DFT results

compound, symmetry, case, functional, volume [Å³ per atom]
AlB₇N₈, "Cm, monoclinic", 2 GPa, PBE+D3(BJ), 8.9